First-principles data

Cd3Se2Te [P3m1], +3% biaxial strain in the (0001) plane, other dimensions held by MGGAC → calculated band gap 1.31 eV
Ag2CuRu [I-4m2] by WC → calculated band gap 0.00 eV
Tl2Ga2Se3Te [R3m], +2.4% biaxial strain in the (0001) plane by BEEF-vdW (remark: without LO-TO splitting) → maximum zone-center phonon frequency (no LO-TO splitting) 244 1/cm
Si4Ge2SnC [Cm] by revTPSS → electronic density of states near the Fermi level (within about 0.4 eV) 0.180 states/eV per atom
ZrRhNiCu [Pmmm], +4.5% uniaxial strain along [001] by PET-OMAD-S (machine-learned potential) → atomic volume 14.1 Å3/atom
AuC2N3 [Cmcm] by rev-vdW-DF2 → average electron effective mass 0.27 m_e
Bi3SbO2Te4 [Cm] by PBEsol → mh* (harmonic average over directions) 0.336 m_e, modulus of rigidity (Hill average) 14.28 GPa, polycrystalline Young's modulus (Hill) 37.75 GPa, isotropic Poisson ratio (VRH) 0.321, longitudinal wave velocity of the polycrystalline aggregate 2.662 km s⁻¹
ZrPt2Cu [I4/mmm], on the lattice of TiPt2Cu by vdW-DF3-opt2 → electronic density of states near the Fermi level (within about 0.2 eV) 0.346 states/eV per atom, average band velocity magnitude at EF 5.968 10⁵ m/s
MgZnO2 [P4/mmm] by LDA → formation enthalpy -2.32 eV atom⁻¹
Be2Pb2P3Sb [C2] by PBEsol → bulk modulus B 63 GPa
Y4SbP2Se [P2/m] by r²SCAN (remark: without LO-TO splitting) → maximum zone-center phonon frequency (no LO-TO splitting) 296 1/cm
Li2TlGaS4 [I-4] by PET-OMAD-S+D3(BJ) (machine-learned potential) → atomic volume 20.5 Å3/atom
MgYAlGe2 [P3m1] by PBEsol → lowest optical phonon frequency at Γ (imaginary shown as negative) 115.0 1/cm
CaPtSiGe2 [I4mm], +1.2% biaxial strain in the (110) plane by r²SCAN (remark: without LO-TO splitting) → maximum zone-center phonon frequency (no LO-TO splitting) 370 1/cm
SnSi3 [P-4m2] by r²SCAN (remark: without LO-TO splitting) → maximum zone-center phonon frequency (no LO-TO splitting) 458 1/cm
Mo2S2SeTe [Cm], +1% biaxial strain in the (100) plane by r²SCAN+D3(BJ) → largest S–ligand distance in the first coordination shell 2.428 Å, lattice strain Δd/d0 of the (100) planes -0.614 %